| formula | symmetry | functional | average distance from the In site to its first coordination shell [Å] |
|---|---|---|---|
| VInAs2I2 | Cm, monoclinic | PBE+D3(BJ) | 2.637 |
| In4P3Cl3 | Cm, monoclinic | DFT-PBE | 2.714 |